Computed values

With r²SCAN, we obtain for a Bi-on-Nb substitution ($\mathrm{Bi_{Nb}}$) in La$_{3}$NbO$_{7}$ [Cmcm] (1 in 4) a substitutional energy of 7.25 eV.

With GGA-PBEsol, we obtain for C substituting for B in W3B2 [P4/mbm] (1 in 12) a substitutional energy of 2.19 eV.